DFT results

r²SCAN predicts that CaHo₂ZrN₄ in Fmm2 (remark: 4f levels left out) has a calculated band gap Eg of 1.26 eV.